formula & method & shortest bond from adsorbate Ti to surface Si [Å] & shortest bond from adsorbate Ti to surface Ti [Å] & Ti-I bond length within the adsorbate [Å] \\
\hline
TiI/C49-TiSi$_{2}$(021) (Si-terminated, a < c < b) & rev-vdW-DF2 & 2.51 & 2.85 & 2.59 \\